Simulation summary

formula, system, method, C–F bond length in the adsorbate [Å]
AlH(hfac)* on Cu(111), hfac: hexafluoroacetylacetonate, rev-vdW-DF2, 1.35